B3LYP-D4/C-PCM with no outer waters predicts that [Mn(OH)(H2O)5]⁺(aq) (octahedral, sextet) has a d(Mn–OH) of 2.012 Å, a r_min(Mn–O_water) of 2.268 Å and a maximum Mn–O(water) bond length of 2.275 Å.